{"compound": "tetragonal ZnAlBS₄", "space_group": "I4̄", "method": "r²SCAN shifted to the HSE06 gap", "refractive index in the long-wavelength limit": 2.27, "high-frequency dielectric constant": 5.15, "refractive index at 589 nm": 2.35, "long-wavelength birefringence": 0.009, "birefringence at 589 nm": 0.007, "Abbe number": 24}